Computed values

compound; symmetry; method; net magnetic moment [μB/atom]
V₃Cr₃B; Fd-3m, #227; GGA-PBE; 0.00